Simulation summary

Sc on Si's site in beta-Si3N4 (P63/m) (charge 0, spin 1/2, about Cs symmetry, nucleus: Sc with 4 N at 1.97 to 2.06 Å, part of the defect, 2.06 Å from the atom with the most spin) was studied in DD-PBE0 on HSE06 geometries (remark: not checked against measurements), where its C$_{Q}$(⁴⁵Sc) equals 16.1 MHz.

MoF$_{6}$ on hydroxyl-covered wurtzite ZnO (10$\bar{1}$0) with μ1-OH, bridging OH and H$_{2}$O densities of 3.0, 3.0 and 3.0 nm⁻², respectively (molecular adsorption, coverage 0.75 nm⁻²) was studied in HSE06-D3//r2SCAN+rVV10 (remark: not checked against measurements; at best metastable, as a reacted form is lower in r2SCAN+rVV10; a bond of the surface opens), where its binding energy to the surface (negative if bound) equals -1.71 eV.

Within transition-state theory on ωB97M-V//r2SCAN+rVV10, the reaction In(CH3)3(g) → In(CH3)2* + CH3* (dissociative adsorption) at two atoms of one trimer (bare As and bare As) on clean (111)B surface of InAs with 2×2 reconstruction (surface cell area 1.92 nm²) (remark: r2SCAN+rVV10 missed its lab check on barriers) is found to have a common logarithm of the barrier-crossing frequency per free site, in s⁻¹, from the gas at 1 Torr and 400 °C of -5.7, a common logarithm of the barrier-crossing frequency per free site, in s⁻¹, from the gas at 1 Torr and 550 °C of -4.5, a common logarithm of the barrier-crossing frequency per free site, in s⁻¹, from the gas at 1 Torr and 700 °C of -3.7, a log10 k$_{ads}$→TS (k in s⁻¹) at 400 °C of 1.8, a log10 k$_{ads}$→TS (k in s⁻¹) at 550 °C of 3.7 and a log10 k$_{ads}$→TS (k in s⁻¹) at 700 °C of 5.1.

Within harmonic transition-state theory on RPBE//rev-vdW-DF2, the reaction AlH3(N(CH3)3)* → AlH3* + N(CH3)3* on Al/Ir-terminated IrAl(110) precovered with 3.9 Al per nm² (1.02 nm² surface supercell) (remark: the surface itself rearranges; the barrier may be far too high, as the path may not begin at the reactant's lowest pose; only an estimate, as no saddle converged; may be too fast, as any rise to the separated fragments isn't counted) is found to have a log10 k$_{f}$(200 °C) in s⁻¹ of 9.4, a log10 k$_{f}$(300 °C) in s⁻¹ of 10.3 and a log10 k$_{f}$(400 °C) in s⁻¹ of 10.9.

Within r2SCAN molecular dynamics, the recoil ejection of F from the surface of initially bare Mo(100), then modified (added F: 15.2 per nm²) (kick along the outward normal to the F atom, which has 2 F-Mo bonds to the surface and is outermost, 0.79 nm² cell at 0 K, one trajectory after a recoil of 4.841 eV) is found to have a ΔPE at 7.97 fs of 1.05 eV, a ΔPE at 17.63 fs of 2.56 eV, a ΔPE at 28.24 fs of 3.54 eV, a ΔPE at 45.9 fs of 4.07 eV and a ΔPE at 72.05 fs of 4.27 eV.

An H atom (of a hydroxyl; nearest O at 1.021 and 1.60 Å; its O has Ga at 2.05 Å (which has 5 O), In at 2.25 Å (3 O), In at 2.28 Å (6 O)) at interstitial H (charge -1; as a hydroxyl; nearest metals Ga at 2.3 Å, Ga at 2.5 Å, In at 2.6 Å, In at 3.1 Å and In at 3.2 Å) in amorphous multicomponent oxide with In, Ga and Zn cations in a mole ratio of 3:2:1 was studied in HSE06 on r2SCAN geometries (remark: such values missed their lab check, which had only other elements; a learned potential made the glass; metals trap two of the electrons, and in HSE06 such forms are almost never as stable as charge +1; includes a lasting rearrangement of the glass), where its quadrupolar coupling C_Q(²H) equals 0.158 MHz and its EFG asymmetry parameter η equals 0.09.

Within r2SCAN ΔSCF on r2SCAN+rVV10 geometries, an F atom (bonded to 3 In of the surface) of reacted MoF6 (split into F5MoO (with O from the slab, on In) and F (on In)) on fluorinated bixbyite In$_{2}$O$_{3}$(111) surface (3.4 bridging F/nm²) (0.56 nm⁻² coverage) (remark: its lab check passed, but had no case like this; other products may be lower) is found to have a F 1s core-level binding energy (CLBE, from the surface's pre-adsorption vacuum level, aligned to one measured peak) of 690.24 eV.

gaseous AlF (name: aluminium monofluoride) was studied in binary-encounter-Bethe (BEB) theory on Hartree-Fock orbitals with an ωB97M-V threshold (remark: this method missed its lab check), where its maximum total electron ionization cross section σ$_{max}$ equals 3.94 Å².

AlCl3* dissociation into AlCl2* and Cl* on Al-terminated Al3Ti(110) with 15.0 preadsorbed F atoms per nm² (lateral cell area: 1.4 nm²) was studied in rev-vdW-DF2 (remark: this method missed its lab check on clean surfaces' barriers; the saddle has no imaginary mode on a rigid slab; the surface itself rearranges; counts from the reactant's rearranged layer; may include a further rebuilding of the surface; it binds differently on the clean surface), where its transition-state energy relative to that on the clean surface, both referenced to the gas phase equals 1.35 eV.

4H-SiC (P63mc) with a substitutional Tl concentration of 1.3×10²¹/cm³ (2.78% of Si lattice sites) (periodic array of neutral dopants, site beside 4 C (hexagonal), at the undoped r2SCAN lattice, a competing form, moved to the site beside 4 C (quasi-cubic), site symmetry 3m) was studied in r2SCAN (remark: not checked against measurements), where its E$_{rel}$ vs. the preferred configuration of 3m site symmetry equals 0.10 eV, its average bond length around Tl equals 2.162 Å, its d$_{min}$(Tl–NN) equals 2.133 Å, its largest distance from Tl to a nearest neighbor equals 2.172 Å, its displacement of the Tl atom from its ideal lattice site equals 0.06 Å and its total magnetic moment per dopant equals 0.78 μ_B.

Within r2SCAN, a Ga atom (bonded to 4 O; 3.74 Å from the defect) at interstitial H (charge +1; as a hydroxyl; nearest metals Ga at 2.4 Å, Ga at 2.5 Å, Ga at 2.9 Å, Ga at 3.1 Å and Zn at 3.3 Å) in amorphous ternary oxide containing gallium and zinc in a mole ratio of 5 to 1 (remark: not checked against measurements; a learned potential made the glass; without the cell's charged background, about 0.2 eV higher per unit of positive charge; with the core hole its sign may differ) is found to have an initial-state Ga 1s binding energy relative to the average for gallium in the defect-free film of 0.04 eV and an initial-state contribution to the Ga 1s binding energy shift, referenced to the same atom with no defect present of -0.01 eV.

Within HSE06 on r2SCAN geometries, an In atom (bonded to 5 O; 3.78 Å from the defect) at an O vacancy (charge +2; the missing O was bonded to 1 Ga and 3 Zn; nearest metals Zn at 2.2 Å, Ga at 2.2 Å, Zn at 2.2 Å, Zn at 2.6 Å and Ga at 3.2 Å) in amorphous In-Ga-Zn oxide (In:Ga:Zn = 2:1:3) (remark: such values missed their lab check, which had only other elements; a learned potential made the glass; includes a lasting rearrangement of the glass) is found to have a ¹¹⁵In nuclear quadrupole coupling constant (C_Q) of -164 MHz.

a single Al adatom on Al(111) with Ti in a quarter of its top layer was studied in RPBE (remark: the same calculation in r2SCAN+rVV10 missed its lab check on metal adatoms; the added element's arrangement is assumed), where its E$_{ads}$ (vs. isolated atom, negative = bound) equals -2.252 eV.

Within rev-vdW-DF2, Hf(NH$_{2}$)F$_{3}$* on Hf/N-terminated HfN(100) is found to have an internal N-H bond length of the adsorbate of 1.02 Å.

Within r2SCAN, Nb on the Si site (Nb$_\text{Si}$) in 4H-carborundum (P6$_{3}$mc) (4H, Si(k) site, neutral charge state, 1 unpaired electron) (remark: rough, as its electronic state depends on the k-points) is found to have a distance between Nb and its nearest C neighbour of 2.03 Å, a Nb–C distance (2nd to 3rd nearest C atoms) of 2.06 Å and an interatomic distance r(Nb–C) to the 4th closest C atom of 2.12 Å.

Within r2SCAN + harmonic transition-state theory, a host oxygen atom close to the HfO$_{2}$/Si(001) interface (0.1 Å into the amorphous HfO2 from interface 2, the lower (001) face of Si against HfO2, total charge +1, reaction: H in a bond of the channel → H on the interface's O) (remark: one path at one site in one model; an end point may not be fully relaxed; more than one step, with one saddle converged; only H's modes are counted; no tunnelling; not checked against measurements) is found to have a forward H/D kinetic isotope effect at 125 °C of 2.4 and a forward H/D kinetic isotope effect at 400 °C of 1.8.